Calculated properties

1. a 2-atom Ti cluster on bare NiSi(010), in the setting Pnma, whose b is the shortest axis, lowest form found, including any reaction with the surface: r2SCAN+rVV10 (remark: may include a change of the surface itself; it reacts with the surface, and a lower structure may well be missing; the thin slab distorts; the surface is metastable, as it has a lower form) smallest Ti-Ti separation within the cluster 2.77 Å, min. distance to a surface nickel atom 2.43 Å, μ_spin(cluster), Hirshfeld 0.0 Bohr magnetons
2. a 3-atom Ti cluster on bare Ge(100), with buckled dimers (p(2×2)), lowest form found, including any reaction with the surface: r2SCAN+rVV10 (remark: an atom lies within the surface; it reacts with the surface, and a lower structure may well be missing) smallest Ti-Ti separation within the cluster 2.69 Å, min. distance to a surface germanium atom 2.50 Å, overall charge state of the cluster from Bader charge analysis 3.44 e, μ_spin(cluster), Hirshfeld 1.8 Bohr magnetons, binding energy of the cluster to the surface, relative to the free cluster in the same frozen geometry (positive if bound) 11.99 eV
3. adsorbed Ti 2-mer on O-modified Mo(110) (2×1 adlayer, θ = 1/2, threefold-coordinated sites), putative global minimum, including any reaction with the surface: r2SCAN+rVV10 (remark: it reacts with the surface, and a lower structure may well be missing) smallest Ti-Ti separation within the cluster 2.86 Å, min. distance to a surface oxygen atom 1.83 Å, overall charge state of the cluster from Bader charge analysis 3.21 e, μ_spin(cluster), Hirshfeld 0.3 Bohr magnetons, binding energy of the cluster to the surface, relative to the free cluster in the same frozen geometry (positive if bound) 10.55 eV